We ran r2SCAN, for one domain at 0 K on rhombohedral Zr3GeO7 (R3m, rhombohedral) and found that its magnitude of the longitudinal piezoelectric coefficient d33 along c is 2.7 pC/N.